1. MgScS2 (space group R-3m): PBEsol lowest optical phonon at the zone centre (negative if imaginary) 207.2 cm⁻¹
2. B4BiAsSb2 (space group Amm2), -0.8% biaxial strain in the (001) plane: HLE17 median energy of the optical transitions 4.728 eV
3. Ga5AlAs2Sb4 (space group C2): PET-MAD-S 1.6 (machine-learned potential) shear modulus (Hill average) 32.98 GPa, Young's modulus (Hill average) 82.21 GPa, Poisson's ratio (Hill average) 0.246, Vickers hardness (empirical estimate) 4.980 GPa, longitudinal speed of sound in a polycrystal 4.328 km/s, transverse speed of sound in a polycrystal 2.511 km/s
4. MoWCu2Rh2 (space group Imm2): HSE06 computed band gap 0.00 eV